DFT results

Formula, Space group, System, Method, Remark, Result
trigonal AsP, P3m1, -, r²SCAN+D3(BJ), -, density of states within about 0.2 eV of the Fermi level 0.119 states/eV per atom
monoclinic Ag2Zn8Ga(001) surface, C2/m, 6.3 Å slab, DFT (PBEsol), doubtful, density of states within about 0.2 eV of the Fermi level 0.262 states/eV per atom
SnAsSe3, R3m, "sheet, 1 layer", DFT (r2SCAN), -, density of states within about 0.2 eV of the Fermi level 0.502 states/eV per atom
Mg4CuZn, -, "(100) slab, approximately 13 Å thick, with In on the outermost Mg sites", DFT (r2SCAN), -, density of states within about 0.2 eV of the Fermi level 0.359 states/eV per atom
BaCd, -, "(110) slab, approximately 9 Å thick, with Sr on the outermost Ba sites", DFT (r2SCAN), -, density of states within about 0.2 eV of the Fermi level 0.813 states/eV per atom
L12 PtNi3, Pm-3m, "(311) surface, 4.3 Å film", DFT (r2SCAN), -, density of states within about 0.2 eV of the Fermi level 0.776 states/eV per atom; spin polarisation near the Fermi level -57.94 %; largest spin moment on one atom 1.031 μB
hexagonal BaZnGa(11-20) surface, P63/mmc, 10.9 Å slab, r²SCAN+SOC, -, density of states within about 0.2 eV of the Fermi level 0.870 states/eV per atom
hexagonal Fe3Al2Ge(10-10) surface, P63/mmc, 12.6 Å slab, HSEsol, -, density of states within about 0.2 eV of the Fermi level 0.327 states/eV per atom; spin polarisation near the Fermi level -20.65 %; largest spin moment on one atom 2.837 μB
AuCu, Pm-3m, -, r²SCAN+SOC, -, density of states within about 0.2 eV of the Fermi level 0.296 states/eV per atom; mean Fermi velocity 10.94 10⁵ m/s
hexagonal Zr2Ga(10-10) surface, P63/mmc, 8.3 Å slab, DFT-LDA, doubtful, density of states within about 0.2 eV of the Fermi level 1.330 states/eV per atom
tetragonal V5WRu4(110) surface, P4/mmm, 4.2 Å slab, DFT (PBEsol), doubtful, density of states within about 0.2 eV of the Fermi level 1.100 states/eV per atom
NiAg8, I4/mmm, -, DFT-LDA, -, density of states within about 0.2 eV of the Fermi level 0.346 states/eV per atom